Computed values

We ran transition-state theory on rev-vdW-DF2//r²SCAN+rVV10 on the reaction C5H7O2* + H2O → Hacac + OH* at a full inhibitor layer of acetylacetone (enol) (bound by Hacac → C5H7O2* + ½ H2; 2.5 per nm²) on pristine Ru(0001) (1.57 nm² periodic slab, gas held at 10 Pa) (remark: r2SCAN+rVV10 missed its lab check on layers' densities and losses) and found that its Arrhenius-form activation energy for release of the gaseous product from the surface at 250 °C is 1.00 eV and its common logarithm of k_des in s⁻¹ for the volatile product at 250 °C is 10.2.
When the reaction O-H* + SiMe2(nBu)(NMe2) → O-SiMe2(nBu)* + HNMe2 (SiMe2(nBu)(NMe2) = butyl(dimethylamino)dimethylsilane) on amorphous HfO2 surface bearing 6.7 OH groups per nm² (1.19 nm² periodic slab, gas held at 10 Pa) is calculated with transition-state theory on rev-vdW-DF2//r²SCAN+rVV10 (remark: not checked against measurements; one patch of a glass that a learned potential made), the Arrhenius-form activation energy for release of the gaseous product from the surface at 250 °C is 0.74 eV and the common logarithm of k_des in s⁻¹ for the volatile product at 250 °C is 9.4.